DFT results

- low-density amorphous InGaZnO4 (4.75 g/cm³), O atom (of a hydroxyl; neighbours Ga at 2.05 Å (which has 5 O), Zn at 2.15 Å (4 O), In at 2.33 Å (5 O); H at 0.972 Å; 0.97 Å from the defect) at interstitial H (charge +1; as a hydroxyl; nearest metals Ga at 2.4 Å, Zn at 2.6 Å, In at 2.7 Å, Ga at 3.2 Å and Zn at 3.3 Å), broadened by 1 eV, energy scale aligned to the experimental peak of ZnO: r2SCAN with half a core hole (remark: not checked against measurements; a learned potential made the glass; includes a lasting rearrangement of the glass) maximum cross-section σ_max of the 1st of 3 O K-edge absorption peaks 1.59 Mb, O K-edge XAS intensity at the top of peak 2 of 3 (as a cross section) 1.31 Mb, σ_peak (O K-edge XAS, peak 3 of 3) 0.58 Mb